La$_{4}$Pd$_{2}$Ag$_{5}$ (space group P2/m), (100)-oriented surface, 14.8 Å film
functional: HISS
remark: doubtful: it includes the strain energy of another functional's geometry
surface formation energy: 0.85 J/m2

TiVRhGa (space group F$\bar{4}$3m), (110)-oriented surface, 6.5 Å film
functional: PBEsol
calculated E$_{gap}$: 0.00 eV